Simulation summary

HfNiSb in No. 194 (no spin) was studied in r2SCAN, where its formation energy from the elements equals -0.56 eV per atom.

Ba2GdO3F in No. 129 was studied in r2SCAN, where its V/N equals 19.1 Å^3/atom.